- interstitial Ag in OSG (SiCOH) (a quarter of bridging linkages CH2), in the +1 charge state, mean over the most stable site of each cell: DFT (r2SCAN) (remark: this method missed its lab check; the glass is a bond-switching model) minimum interatomic distance to Ag 2.36 Å